Calculated properties

Pb4SnSSe4 in R3m, As atom occupying a S lattice site, 1-in-4 replacement by PET-OMAD-S (machine-learned potential) => substitution energy 1.1 eV
Sn7Ge2Si5 in Imm2, Bi atom occupying a Sn lattice site (site 6 of 7), 1-in-14 replacement by r2SCAN+SOC (remark: doubtful: it includes the strain energy of another functional's geometry) => substitution energy 1.0 eV
Cd5Zn3S3Se5 in P3m1, P substituting for S (site 1 of 3), 1 in 9 by HSE06 (remark: doubtful: it includes the strain energy of another functional's geometry) => substitution energy 2.7 eV
AuCu2Zn in Pmmm, Ag atom occupying a Cu lattice site, 1-in-16 replacement by PBEsol => substitution energy 0.2 eV
rock-salt MgSe in Fm-3m, P substituting for Mg, 1 in 16 by SCAN+rVV10 => substitution energy 4.8 eV
CoCuAl in F-43m, Pt atom occupying a Cu lattice site, 1-in-8 replacement by r2SCAN (remark: doubtful) => substitution energy -4.4 eV
Sc2SbTe in R-3m, Mo atom occupying a Sc lattice site, 1-in-14 replacement by HSE06 => substitution energy 3.9 eV
YCoGe in P4/nmm, Zr atom occupying an Y lattice site, 1-in-8 replacement by r2SCAN => substitution energy 0.2 eV